First-principles data

Within r²SCAN, AuInTe2 (P3m1) (remark: doubtful: it includes the strain energy of another functional's geometry) is found to have a formation energy of -0.25 eV/atom.
ordered Mg₀.₇₅Cd₀.₁₂₅Zn₀.₁₂₅O (P2/m) ((010) in-plane biaxial strain of +0.5%) was studied in AM05, where its calculated direct gap Eg,dir equals 2.751 eV.
ordered W₀.₂₅Mo₀.₇₅N (P-6m2) ((0001) in-plane biaxial strain of +3%, no out-of-plane cell relaxation) was studied in GGA-PBE, where its average nearest-neighbor distance ⟨dNN⟩ equals 2.193 Å, its shortest N–neighbor distance in the first coordination shell equals 2.165 Å and its longest N–neighbour distance in the first coordination sphere equals 2.308 Å.
Ag₃Ti₃CrO₈ (R-3m) was studied in PBE+U, where its formation energy equals -2.29 eV/atom.
Ga₂ScN₃ (P6₃mc) was studied in GGA-PBE, where its formation energy equals -0.79 eV/atom.
Within GGA-PBE, Ru₂FePb (Fm-3m) (remark: without LO-TO splitting) is found to have a maximum zone-center phonon frequency (no LO-TO splitting) of 180 cm-1.
Fe₄ZnB₄Si (Cmmm) (without spin polarization) was studied in GGA-PBEsol, where its volume equals 8.5 Å³ per atom.
silicon(IV) oxide (SiO₂) (Fd-3m) was studied in PBE+D3(BJ), where its electron effective mass equals 0.59 m_0. As measured, SiO2 (amorphous) has an electron mass of 0.5 m_e (film, tunnelling effective mass, thermally grown thin oxide, Fowler-Nordheim tunnelling).